[PBE+D3(BJ)] RuFeCTe (space group Pmn21), sheet, 2 layers: density of states within about 0.2 eV of the Fermi level = 0.844 states/eV per atom, spin polarisation near the Fermi level = -28.43 %, largest spin moment on one atom = 1.339 μB
[DFT-PBEsol] ordered Zr₀.₅Ti₀.₅N (space group Pmmn), neutral missing nitrogen atom (v_N) (next to 4 Ti and 2 Zr), pure-element reservoirs, 32-atom supercell: formation energy = 3.13 eV
[GFN1-xTB (tight binding)] Zr2S3Se (space group P3m1) (remark: doubtful: it relaxed to a cell whose proportions differ from the given one's by over 8%): density of states within about 0.4 eV of the Fermi level = 0.578 states/eV per atom
[rev-vdW-DF2] GeBi₂Se₄ (space group R3m): calculated band gap = 0.31 eV
[PBE+D3] Mg8SiGe3 (space group Pm-3m) (remark: doubtful: it includes the strain energy of another functional's geometry): formation energy = -0.27 eV/atom
[DFT-PBE] ordered Ge₀.₅Si₀.₅O₂ (space group C222₁), phosphorus-on-oxygen substitution (P_O) (site 1 of 2), 1-in-16 replacement: lattice constant a = 7.370 Å, lattice constant b = 7.366 Å, lattice constant c = 7.189 Å, mean distance from the doped site to its 2 nearest neighbours = 2.259 Å, change in volume per atom = 6.170 %
[DFT (LDA)] CsCl-type VMn, neutral missing vanadium atom (Va_V), calculated in a cell of 32 atoms (remark: doubtful: the average over energy may be far from the value at the Fermi level itself, and can even change the other way): density of states within about 0.4 eV of the Fermi level = 0.671 states/eV per atom
[PET-OMat-S (machine-learned potential)] MnP-type PdGe(0 1 0) slab (space group Pnma), d_slab = 7.2 Å: surface energy = 0.96 J/m2
[rev-vdW-DF2] In₂Te₅ (space group Cmc2₁), freestanding sheet, 2-layer slab: electron affinity = 4.29 eV
[DFT (r2SCAN)] HfTa₂Si₆ (space group C222): lattice constant a = 4.842 Å, lattice constant b = 8.330 Å, lattice constant c = 6.636 Å, density = 8.795 g/cm³, mean distance to the nearest neighbour = 2.587 Å, shortest distance between two atoms = 2.559 Å
[PBE+D3(BJ)] HfSe₂ (space group P3̄m1), antimony-on-selenium substitution (Sb_Se), (0001)-oriented, in-plane biaxial strain of -3%, 1 of 18 sites doped: substitution energy = 2.35 eV
[hybrid DFT (HSE06)] Be₃ZnS₂Te₂(112̄0) slab (space group R3m), d_slab = 5.8 Å: ionization potential = 6.18 eV